DFT results

r2SCAN gives O4 Si1 Sn1 (P222₁) a volume per atom of 17.7 Å³/atom.
r²SCAN+rVV10 predicts that Au1 Ba1 Cd2 Zn1 (I4mm) has a volume per atom of 24.8 Å³/atom.
LDA predicts that Ag2 Ca1 In1 (Fm3̄m) has a volume per atom of 19.9 Å³/atom.
mBEEF predicts that Al2 N1 P1 (P3m1) (under an applied pressure of 4.5 GPa) has a volume per atom of 14.4 Å³/atom.
GFN1-xTB (tight binding) predicts that Al3 As6 Ga2 In1 (P3m1) (biaxial ε_∥ = +3%, (0001) plane) has a volume per atom of 24.0 Å³/atom.
PET-MAD-S 1.6+D3(BJ) (machine-learned potential) gives CuCN (R3m) a volume per atom of 15.7 Å³/atom.
r2SCAN predicts that Ge1 Si1 (P3̄m1) (biaxial ε_∥ = +0.75%, (0001) plane) has a volume per atom of 21.6 Å³/atom.
r2SCAN predicts that Ba2 O6 Sb1 Sn1 (Fm3̄m) has a volume per atom of 14.7 Å³/atom.
HSE06 predicts that Pd1 Pt1 Ti4 (P4/mmm) has a volume per atom of 15.8 Å³/atom.
PBEsol gives CdLa3O (Pm-3m) (+1% uniaxial strain along [110]) a volume per atom of 25.2 Å³/atom.
r2SCAN gives F6 Fr2 Na1 Tl1 (Fm3̄m) a volume per atom of 18.9 Å³/atom.
LDA predicts that As1 Br6 Cs2 Na1 (Fm3̄m) has a volume per atom of 31.2 Å³/atom.